First-principles data

Compound; Symmetry; Case; Method; Remark; Result
ordered InSe0.25S0.75; P1; -; r2SCAN+D4; doubtful: it includes the strain energy of another functional's geometry; ΔE_mix vs. C2/m InSe and C2/m InS 3.705 meV atom⁻¹
Sc4C2SbTe; P-6m2; neutral Te vacancy (V_Te), 32-atom host supercell, chemical potentials taken from the elemental phases; PBEsol; -; formation energy E_f 2.20 eV
ordered SrZnGe0.5Sn0.5 (11-20); P-6m2; 8.9 Å thin film; r2SCAN; -; ionization potential (IP) 3.58 eV
Cu4MnTe4 (copper manganese telluride); I-42m; substitutional Re on the Mn site (Re_Mn), 1 in every 4 substituted; PBEsol; -; energy of substitution 1.76 eV
Nb-Co-Al compound NbCo3Al2; P4/mmm; -; HSE06; -; mean density of states in a window of roughly ±0.4 eV centred on E_F 0.357 states/eV per atom
ordered Cd0.4Zn0.6S0.4Se0.6; R3m; -; r2SCAN; -; electron effective mass 0.13 m₀
RbBrF2; R-3m; (11-20) surface, 9.1 Å film; r2SCAN+D3(BJ); -; ionization potential (IP) 6.45 eV
SrCaAg2; Pmma; neutral Ag vacancy (next to 2 Ag, 6 Ca and 1 Sr), 32-atom cell, from the pure elements; BEEF-vdW; doubtful: it includes the strain energy of another functional's geometry; formation energy E_f 0.81 eV
Y-Rh-Bi compound YRhBi2; P4/nmm; (100) surface, 6.8 Å thin film; r2SCAN; -; workfunction 4.04 eV
CsCl2; I4/mmm; Sr substituting for Cs, 1 in 10; r2SCAN+D4; -; "net spin magnetic moment per cell 1 μB; maximum spin magnetic moment on a single atom 0.444 μB"
ordered Ta0.5Nb0.5CuAl; Amm2; neutral Al on the Cu site (Al_Cu) (site 2 of 3), 36-atom host supercell, chemical potentials taken from the elemental phases; rev-vdW-DF2; doubtful: it includes the strain energy of another functional's geometry; formation energy E_f 0.05 eV
Nb6Mo5Al; C2/m; Ti substituting for Nb (next to 2 Al, 6 Mo and 6 Nb), 1 in 12; SOGGA; -; mean density of states in a window of roughly ±0.4 eV centred on E_F 0.671 states/eV per atom
VCo6Ge6 (vanadium cobalt germanide); P6/mmm; (10-11) surface, 11.2 Å thin film; PBEsol; -; workfunction 4.94 eV
Nb2Co3Al; P63/mmc; -; BEEF-vdW; -; mean atomic volume 13.3 Å^3/atom
ordered Sb2S0.5Te2.5; -; neutral Te vacancy (V_Te) (site 5 of 5) in a sheet, 20 atoms per supercell; BLYP; doubtful; CBM depth below vacuum 4.04 eV
Cd2ZnHg5S6Se2; P1; -; MACE-MPA-0 (machine-learned potential); -; mean atomic volume 26.8 Å^3/atom